Calculated properties

Task: estimate the PW6B95-D3(BJ)//ωB97X-D3(BJ) result for the oxidative addition reaction MoCl₄ + H₂S → MoH(SH)Cl₄ in the gas phase (remark: the same calculation in ωB97M-V missed its lab check on transition metals' reaction enthalpies; a species has a lower, rearranged form; the bond is only partly broken in the product).
Answer: reaction enthalpy at 298 K 105.6 kJ/mol

Task: estimate the RPBE result for the clean Ta-terminated θ-TaN(0001) surface with an adsorbed Re_5 cluster (most stable structure located, not reacted with the substrate) (remark: the same calculation in r2SCAN+rVV10 missed its lab check; a larger cell may hold a lower, longer shape).
Answer: binding energy per atom against isolated adatoms (positive if bound) 0.07 eV, energy to detach one atom as an isolated adatom 0.06 eV, energy per atom relative to the bulk metal 0.73 eV, binding energy per atom against free atoms (positive if bound) 6.32 eV and energy to split into adsorbed clusters of 3 and 2 atoms 0.61 eV

Task: estimate the HISS result for an O vacancy near the interface of amorphous SiO2 on β-Ga2O3(-201) (1.2 Å into the β-Ga2O3 from interface 2, at a site bonded to 3 Ga + 1 Si) (remark: one site in one model; not converged with the cell's size; the same calculation in HSE06 missed its lab check).
Answer: transition level above valence band of β-Ga2O3 (+2/0) 4.06 eV

Q: What does DD-r²SCAN give for the point defect Zr_Al in alpha-aluminum(III) oxide in R3̄c (net spin moment: 1 μB for charge 0, 2 μB for charge -1)?
A: The mass-weighted displacement ΔQ between the charge states (0/-1) is 1.25 amu^½ Å and the largest displacement of an atom between the charge states (0/-1) is 0.10 Å.

Q: What does r²SCAN give for an ordered alloy with Ge on 1 of 8 In sites in indium monophosphide in F4̄3m (neutral In₇GeP₈ supercell, space group F4̄3m, (111)[112̄] shear, all other stress components relaxed) (remark: not checked against measurements; earlier instabilities weren't tested)?
A: The ideal shear strength (first peak of the true stress) is 3.89 GPa, the engineering shear strain at the peak stress is 38.5 % and the change in the ideal shear strength from the pure host's is -18.3 %.

Q: What does PBEsol ΔSCF on r²SCAN geometries give for an N atom (bonded to 6 Ti at 2.05 to 2.14 Å; 3.0 Å from the defect's centre; 1.1 Å into the electrode from the electrode's outer plane that the polarization points towards) at C on N's site (1.1 Å into the electrode from the electrode's outer plane that the polarization points towards) in a stack of orthorhombic Hf₀.₅Zr₀.₅O₂ slab between the (111) surfaces of two TiN electrodes, with a further 5.6 O atoms per square nanometre (remark: atoms' shifts narrowly missed their lab check; one small model of the interface; the oxide has a head-to-head domain wall)?
A: The core-level N 1s binding energy (from the Fermi level, calibrated to one measured line) is 397.77 eV, the core-level N 1s binding-energy shift (relative to the mean line inside the electrode without the defect) is 0.53 eV, the initial-state part of the N 1s shift (relative to the mean line inside the electrode without the defect) is 0.39 eV and the final-state (screening) part of the N 1s shift (relative to the mean line inside the electrode without the defect) is 0.14 eV.

Q: What does ωB97M-V/SMD//B3LYP-D4 give for the first transition state in the aqueous cleavage of the Si-O bond of Si(OH)2F-OSiH3 (a cluster model of SiO2) by H3PO4 (no further explicit waters, etchant at 1 mol/L, associative path; at this point: Si-O forms)?
A: The Si-O Wiberg bond order (bond to the leaving group) is 0.73, the intrinsic atomic orbital charge on the central Si is 1.96 e, the intrinsic atomic orbital charge on the leaving O is -1.02 e and the Si-O Wiberg bond order (forming bond) is 0.22.

Task: estimate the GGA-PBEsol result for the band of the Al-C stretch of CH3 bonded to Al and Ru (mixed with the symmetric Ru-O stretch of O bonded to Al and three Ru; Al-C stretch of CH3 bonded to Al; the lower in wavenumber of 2 such; one mode per cell) at the reacting site after the step AlMe3 → AlMe2* + Me* on Ru(0001) with 0.25 ML of O in hcp hollows, (2×2) (in-plane cell area of 1.0 nm²) (remark: the product may have lower forms).
Answer: mean length of the stretching bonds 2.010 Å